First-principles data

Crystal & Space group & expt. & Method & Calculated band gap [eV] \\
\hline
rutile VO₂ & - & VO2 (monoclinic M1, P21/c): optical gap 0.6 eV & HSE03 & 0.00 \\
ordered In₀.₄Ga₀.₄Al₀.₂As & I4̄m2 & - & DFT (PBEsol) & 0.25 \\